t-Te, point defect Ti_i by HSE (remark: this charge state isn't settled) => shortest Ti–Te bond length, q = +2 2.81 Å, shortest Ti–Te bond length, q = +1 2.64 Å, shortest Ti–Te bond length, q = -1 2.65 Å